Simulation summary

Formula	Symmetry	Method	Result
monoclinic NaV3O7	C2	DFT-HSE06	theoretical band gap 2.05 eV
tetragonal Ga2SiTe	I-42d	r2SCAN+rVV10	bulk modulus 59 GPa
monoclinic diyttrium trichloride	C2/m	an optimally tuned hybrid (PBE-based)	tuned share of exact exchange at short range 6.4 %; spread of the Wannier function that it's tuned on 5.10 Å²
tetragonal Fe5Pt4	I4/mmm	DFT-r2SCAN	density 14.18 g/cm³; energy above competing phases 61 meV/atom; cohesive energy 5.37 eV/atom; states at Fermi level 0.59 per eV per atom